Compound  Case  Method  Remark  O K-edge absorption cross section at the 1st of 3 peaks [Mb]  σ$_{abs}$ at O K-edge peak 2 of 3 [Mb]  O K-edge NEXAFS cross section at the 3rd of 3 maxima [Mb]
amorphous-phase InGaZnO$_{4}$  O atom (neighbours In at 2.11 Å (which has 5 O), In at 2.12 Å (5 O), In at 2.13 Å (5 O); 2.81 Å from the defect) at an O vacancy (charge 0; the missing O was bonded to 1 In, 1 Ga and 1 Zn; nearest metals Ga at 1.7 Å, Zn at 1.8 Å, In at 2.4 Å, Zn at 3.2 Å and In at 3.4 Å), 1 eV broadening, energy scale calibrated to ZnO's measured peak  LAK with a full core hole on r2SCAN geometries  not checked against measurements; a learned potential made the glass  1.30  0.51  0.49